[PBEsol] ZrRuPdGa (space group I-4m2): Debye temperature derived from elastic moduli = 345.2 K
[optPBE-vdW] InAl2As3 (space group P1, triclinic), neutral Vac(As) defect (site 4 of 6), 24-atom cell, from the pure elements (remark: doubtful: it includes the strain energy of another functional's geometry): defect formation energy = 2.02 eV
[r2SCAN+rVV10] ordered Ta0.5Nb1.5C (space group Pmn21, orthorhombic), (100) facet, 4.6 Å film: density of states N(E) averaged over approximately E_F ± 0.2 eV = 0.500 states/eV per atom
[B1WC] ordered In0.5Al0.5P0.5As0.5 (space group Pmm2, orthorhombic): calculated largest energy gap near the Fermi level = 1.843 eV, calculated gap between the highest occupied and lowest unoccupied levels = 1.843 eV
[PBEsol+DMFT] Y2Ir4RhB4 (space group Fmmm), C substituting for B, 25% C: maximum long-time d-shell magnetic moment in the paramagnetic phase = 0.045 μ_B, largest instantaneous d-shell magnetic moment = 1.242 μ_B
[PBEsol] AgCu2MnSe4 (space group I-42m, tetragonal): compression modulus = 70 GPa
[optB88-vdW] ScPd14Ag (space group P4/mmm, tetragonal): density of states N(E) averaged over approximately E_F ± 0.4 eV = 1.224 states/eV per atom
[r²SCAN] RbICl (space group P-1, triclinic): formation energy = -1.57 eV/atom
[HSE06] Mg2RhCoSb2 (space group C2/c, monoclinic): density of states N(E) averaged over approximately E_F ± 0.4 eV = 0.275 states/eV per atom, degree of spin polarisation around E_F = -6.56 %, highest spin magnetic moment among all atomic sites = 1.810 μ_B
[HSE12s] ordered In0.875Al0.125 (space group Fm-3m, cubic), Mg(In) defect (next to 12 In), 1 in 28 (remark: doubtful): density of states N(E) averaged over approximately E_F ± 0.4 eV = 0.508 states/eV per atom
[LDA] SrAgIn2 (space group R-3m), (11-20) surface, 4.7 Å film: density of states N(E) averaged over approximately E_F ± 0.2 eV = 0.956 states/eV per atom
[PBEsol] ZrPd5In4 (space group P4/mmm, tetragonal), (101) facet, 9.8 Å film: E_surf = 1.45 J m⁻²